| compound | space group | case | method | remark | surface formation energy (at mid-range chemical potentials) [J/m²] |
|---|---|---|---|---|---|
| Al3Zr | I4/mmm, tetragonal | (101) surface, outer planes as cut: Al/Al/Al/Al at depths of 0.0/0.5/1.0/1.5 Å, number 2 by rising energy of 2 such terminations, which differ deeper down, axes: 4.0 × 4.0 × 17.3 Å | optB88-vdW//rev-vdW-DF2 | not checked against measurements | 1.6 |